First-principles data

Compound	Symmetry	Method	Result
La3Cr2C6	P63/m	r2SCAN meta-GGA	number of electrons in occupied 2p states per C atom 3.1; mean energy of the filled carbon 2p states measured from the valence band edge -4.38 eV
LiTl₂LaCl₆	No. 14	r²SCAN+rVV10	number of electrons in occupied 3p states per Cl atom 5.5; mean energy of the filled chlorine 3p states measured from the valence band edge -1.61 eV
CeZnSbO	No. 129	r2SCAN meta-GGA	number of electrons in occupied 5d states per Ce atom 1.4; occupied Ce 5d band center relative to the Fermi level -4.84 eV; number of electrons in occupied 4f states per Ce atom 1.2; occupied Ce 4f band center relative to the Fermi level -0.58 eV; number of electrons in occupied 3d states per Zn atom 10; occupied Zn 3d band center relative to the Fermi level -8.11 eV
Sc₃CuC₂	No. 194	r2SCAN meta-GGA	number of electrons in occupied 3d states per Sc atom 1.7; number of electrons in occupied 3d states per Cu atom 9.8; occupied Cu 3d band center relative to the Fermi level -2.66 eV; number of electrons in occupied 2p states per C atom 3.5; occupied C 2p band center relative to the Fermi level -1.26 eV
Rb₃CaSn₂Br₉	No. 164	r²SCAN+rVV10	number of electrons in occupied 4p states per Rb atom 6.0; mean energy of the filled rubidium 4p states measured from the valence band edge -11.44 eV; number of electrons in occupied 5s states per Sn atom 1.9; mean energy of the filled tin 5s states measured from the valence band edge -5.45 eV; number of electrons in occupied 5p states per Sn atom 1.5; number of electrons in occupied 4p states per Br atom 5.6
ordered CoSb₀.₅As₀.₅	No. 59	r2SCAN meta-GGA	number of electrons in occupied 4s states per As atom 1.7; occupied As 4s band center relative to the Fermi level -11.95 eV; number of electrons in occupied 4p states per As atom 3.6; occupied As 4p band center relative to the Fermi level -4.43 eV
FeBi₂	No. 140	r2SCAN meta-GGA	number of electrons in occupied 3d states per Fe atom 6.7; occupied Fe 3d band center relative to the Fermi level -2.85 eV; number of electrons in occupied 6s states per Bi atom 1.9; occupied Bi 6s band center relative to the Fermi level -11.10 eV; number of electrons in occupied 6p states per Bi atom 3.3; occupied Bi 6p band center relative to the Fermi level -3.30 eV
IrZn₁₅	No. 187	r2SCAN meta-GGA	number of electrons in occupied 5d states per Ir atom 8.6; occupied Ir 5d band center relative to the Fermi level -2.71 eV; number of electrons in occupied 3d states per Zn atom 10; occupied Zn 3d band center relative to the Fermi level -7.97 eV